Computed values

According to PBEsol on HSE06 geometries, Os on Si's site in 4H-SiC (space group P63mc) (4H polytype, charge +1, spin 1/2, on the quasi-cubic site of Si, about Cs symmetry, nucleus: C with 3 Si at 1.90 Å and 1 Os at 1.97 Å, 1.97 Å from the atom with the most spin) has a ¹³C isotropic hyperfine parameter a_iso of -6.02 MHz, a ¹³C anisotropic hyperfine parameter b (A∥ = a + 2b) of 3.59 MHz and a spin density integrated over the atom's Voronoi cell of 0.037 electrons.
At the HSE06 level, interstitial carbon paired with substitutional boron in carbon (space group #227) (charge 0, spin 1/2, about Cs symmetry, nucleus: C with 4 C at 1.49 to 1.55 Å, 3.41 Å from the atom with the most spin, mean of 2 alike) shows a ¹³C isotropic hyperfine parameter a_iso of 13.9 MHz, a ¹³C anisotropic hyperfine parameter b (A∥ = a + 2b) of 1.61 MHz, a spin density integrated over the atom's Voronoi cell of 0.011 electrons, a site-projected net spin of s character (PAW sphere) of 0.002 electrons and a Np↑ − Np↓ in the atom's PAW sphere of 0.006 electrons.